{"formula": "low-density amorphous InGaZnO4 (4.75 g/cm³)", "case": "Zn atom (neighbours O at 1.92, 1.96 and 1.98 Å; H at 1.62 Å; nearest metal Zn at 2.74 Å; 1.62 Å from the defect) at interstitial H (charge -1; as H on metal; nearest metals Zn at 1.6 Å, Zn at 1.7 Å, Ga at 3.7 Å, In at 3.8 Å and Zn at 3.9 Å)", "xc": "HSE06 ΔSCF on r²SCAN geometries", "remark": "not checked against measurements; a learned potential made the glass; usually not the lowest form at this charge; includes a lasting rearrangement of the glass; without the cell's charged background, about 0.2 eV higher per unit of positive charge", "core-level Zn 2p binding-energy shift (relative to its element's mean in the defect-free film) [eV]": -0.26}